Simulation summary

1. elementary step CCH2OH* + O* → CCHOH* + OH* on Ru(0001): harmonic transition-state theory on RPBE//rev-vdW-DF2 lg(kf/s⁻¹) at 200 °C, site-normalised, unit coverages 1.1, lg(kf/s⁻¹) at 300 °C, site-normalised, unit coverages 3.2, lg(kf/s⁻¹) at 400 °C, site-normalised, unit coverages 4.7, log10 of the reverse rate coefficient in s⁻¹ per surface site at 300 °C, for unit coverages of the reacting species 4.3
2. CHCCH* dissociation into CHC* and CH* on Rh(211): harmonic transition-state theory on rev-vdW-DF2 (remark: this method missed its lab check on barriers; DFT didn't follow the whole path) log10(k1/s⁻¹), forward step, T = 200 °C 6.5, log10(k1/s⁻¹), forward step, T = 300 °C 7.7, log10(k1/s⁻¹), forward step, T = 400 °C 8.5, log10 of the reverse rate coefficient in s⁻¹ per surface site at 300 °C, for unit coverages of the reacting species 1.2
3. the reaction TiN* → Ti* + N* on N/Ti-terminated TiN(100): harmonic transition-state theory on rev-vdW-DF2 (remark: this method missed its lab check on barriers) log10(k1/s⁻¹), forward step, T = 200 °C -20.2, log10(k1/s⁻¹), forward step, T = 300 °C -14.5, log10(k1/s⁻¹), forward step, T = 400 °C -10.5, log10 of the reverse rate coefficient in s⁻¹ per surface site at 300 °C, for unit coverages of the reacting species 11.4
4. CH3CO* dissociation to CH3C* + O* on the NiSi(111) surface exposing both Ni and Si: harmonic transition-state theory on optB88-vdW//rev-vdW-DF2 (remark: the same calculation in rev-vdW-DF2 missed its lab check on barriers) log10(k1/s⁻¹), forward step, T = 200 °C 7.3, log10(k1/s⁻¹), forward step, T = 300 °C 8.3, log10(k1/s⁻¹), forward step, T = 400 °C 9.0, log10 of the reverse rate coefficient in s⁻¹ per surface site at 300 °C, for unit coverages of the reacting species 0.8
5. the reaction N2H4* → 2 NH2* on Mo(110) precovered with 6.2 Br per nm², 1.12 nm² cell: harmonic transition-state theory on r²SCAN+rVV10//rev-vdW-DF2 (remark: the same calculation in rev-vdW-DF2 missed its lab check on clean surfaces' barriers) log10(k1/s⁻¹), forward step, T = 200 °C 7.0, log10(k1/s⁻¹), forward step, T = 300 °C 8.1, log10(k1/s⁻¹), forward step, T = 400 °C 8.9, log10 of the reverse rate coefficient in s⁻¹ per surface site at 300 °C, for unit coverages of the reacting species -15.8
6. Ta(CH3O)2* + H* → Ta(CH3O)* + CH3OH* on Si-terminated TaSi2(10-12): harmonic transition-state theory on rev-vdW-DF2 (remark: this method missed its lab check on barriers; a lower path, on which other bonds change too, may exist) lg(kf/s⁻¹) at 200 °C, site-normalised, unit coverages -4.2, lg(kf/s⁻¹) at 300 °C, site-normalised, unit coverages -1.1, lg(kf/s⁻¹) at 400 °C, site-normalised, unit coverages 1.1, log10 of the reverse rate coefficient in s⁻¹ per surface site at 300 °C, for unit coverages of the reacting species 7.9
7. *TiF4 + *AlI3 → *AlFI3 + *TiF3 on Al-terminated Al3Ti(110): harmonic transition-state theory on r²SCAN+rVV10//rev-vdW-DF2 (remark: the same calculation in rev-vdW-DF2 missed its lab check on barriers; only an estimate, as no saddle converged; further bonds break past the saddle) lg(kf/s⁻¹) at 200 °C, site-normalised, unit coverages -14.2, lg(kf/s⁻¹) at 300 °C, site-normalised, unit coverages -9.4, lg(kf/s⁻¹) at 400 °C, site-normalised, unit coverages -6.0
8. step c-[CH(SiCl2)CHCHCHCH](ad) → c-[CH(SiCl)CHCHCHCH](ad) + Cl(ad) on the Si-terminated (112) facet of tetragonal-phase MoSi2: harmonic transition-state theory on optB88-vdW//rev-vdW-DF2 (remark: the same calculation in rev-vdW-DF2 missed its lab check on barriers; the surface itself rearranges) log10(k1/s⁻¹), forward step, T = 200 °C 4.5, log10(k1/s⁻¹), forward step, T = 300 °C 5.9, log10(k1/s⁻¹), forward step, T = 400 °C 7.0, log10 of the reverse rate coefficient in s⁻¹ per surface site at 300 °C, for unit coverages of the reacting species 5.0